Simulation summary

crystal  symmetry  case  functional  remark  result  lab value
cubic CaF2  -  F-site O, site fraction 1/16  DFT (PBEsol)  doubtful  maximum site-projected spin moment 0.474 Bohr magnetons  -
CuPt-ordered GaInP2  R3m, no. 160  In-site Pb, site fraction 1/7  mBJ  -  total spin magnetic moment of the cell 1 Bohr magnetons; maximum site-projected spin moment 0.167 Bohr magnetons  -
YSc2AlN4  P2/m  Sr substituting for Y, 1 in 4  DFT (PBEsol)  -  substitutional energy 4.57 eV  -
Ga2In3P2As3  R3m, no. 160  -  DFT (r2SCAN)  doubtful: the gap is so narrow that the bands may be inverted  me* 0.04 m_0  -
tantalum vanadium carbide Ta5VC6  C2/m, no. 12  (100)-oriented surface, film 13.2 angstroms in thickness  DFT (PBE)  doubtful: it includes the strain energy of another functional's geometry  surface energy per unit area 1.33 J/m2  -
InGaSSe  R3m  sheet, 1 layer  DFT (LDA)  doubtful: it includes the strain energy of another functional's geometry  ΔHf -0.54 eV atom⁻¹  -
Al2Cu intermetallic  Immm, no. 71  (110)-oriented surface, film 6.8 angstroms in thickness  EAM (force field)  -  surface energy per unit area 1.17 J/m2  -
Ga4AlP4Sb  Cm, no. 8  -  PBE0@PBE  -  computed band gap Eg 2.02 eV  -
Ni2AsBi  P-6m2, no. 187  (11-20)-oriented surface, film 3.8 angstroms in thickness  DFT (PBE)  -  work function Φ 4.09 eV  -
CdSbS2Cl  Pnma, no. 62  (001)-oriented surface, film 6.4 angstroms in thickness  DFT (PBE)  -  computed direct band gap 1.187 eV  -
titanium selenide TiSe2  -  Ti-site Hf in a sheet, site fraction 1/12  RPBE  -  E_vac − E_CBM 5.23 eV  -
beta-Si3N4  -  N-site S (site 1 of 2), site fraction 1/16  DFT (LDA)  -  computed largest spacing between adjacent energy levels near the Fermi level 3.058 eV; computed occupied-unoccupied gap 0.000 eV  undoped Si3N4 (amorphous): band gap 5.0 eV (stoichiometric)
3C-SiC  F-43m, no. 216  (110)-oriented surface, 6.1 Å thick hydrogen-passivated film  DFT (PBE)  doubtful: it includes the strain energy of another functional's geometry  surface energy γ relative to the bulk crystal and gas-phase H2 -0.160 J/m2  -
alpha-AgF2  Pbca  sheet, 2 layers  DFT (LDA)  -  work function Φ 7.27 eV  -
nickel silicide NiSi2  Fm-3m, no. 225  -  DFT (PBE)  -  unit-cell parameter a 5.443 Å; mass per unit volume 4.730 g/cm3; average distance from each atom to its closest neighbor 2.357 Å; shortest nearest-neighbor distance 2.357 Å  a = 5.395 Å (fluorite), density 4.89 g/cm³ (cubic)
r-Al2Ti  -  (001)-oriented surface, film 18.1 angstroms in thickness  DFT (LDA)  -  N(EF) 0.378 states/eV per atom  -
indium aluminum gallium arsenide In2AlGa3As6  C2, no. 5  -  PET-MAD-S 1.6 (machine-learned potential)  -  ΔHf -0.43 eV atom⁻¹  -
TiNiGe  Pnma  (100) surface, 12.2 Å film  revTPSS  doubtful: it includes the strain energy of another functional's geometry  surface energy per unit area 2.82 J/m2  -
lautite (CuAsS)  Pnma  (100) surface, 11.4 Å film  DFT (PBE)  -  surface energy per unit area 0.33 J/m2  -
gallium aluminum arsenide Ga2AlAs3  P3m1, no. 156  (11-20)-oriented surface, film 10.2 angstroms in thickness  DFT (LDA)  -  ionisation energy 5.17 eV  -
B2 PdCu  Pm-3m  (110) surface, 10.5 Å film  DFT (PBEsol)  -  work function Φ 5.15 eV  -
magnesium cadmium zinc telluride MgCdZnTe3  P3m1, no. 156  (11-20)-oriented surface, film 4.5 angstroms in thickness  WC  -  E_vac − E_CBM 3.13 eV  -
BiSbS3  C2/m, no. 12  two-dimensional crystal, thickness 1 layer  PBE+D3(BJ)  -  E_vac − E_CBM 4.86 eV  -
LaYTaNbO8  C2  -  MACE-MPA-0 (machine-learned potential)  -  B0 128 GPa  -